DFT results

| Formula | Space group | Method | Shear modulus (Hill average) [GPa] | Young's modulus (Hill average) [GPa] | Highest zone-centre vibration of the computed cell [cm⁻¹] | Energy of mixing from CaAlSiO4F and SrAlSiO4F in the C2/c structure [meV/atom] | Poisson's ratio (Hill average) | Longitudinal speed of sound in a polycrystal [km/s] |
|---|---|---|---|---|---|---|---|---|
| Al2CaSrSi2O8F2 | C2 | DFT-PBEsol | 67.89 | 173.8 | 939.4 | 0.925 | 0.280 | 7.670 |